Calculated properties

We ran HSE06 on an antimony substitutional on arsenic (site 2 of 2) in Al4As3P (space group Amm2) (1 of 12 replaced) and found that its computed widest gap near the Fermi level is 1.878 eV and its computed gap between filled and empty levels is 1.878 eV. When O4SiTi (space group Cmmm) is calculated with r2SCAN+rVV10, the computed widest gap near the Fermi level is 1.504 eV and the computed gap between filled and empty levels is 1.504 eV.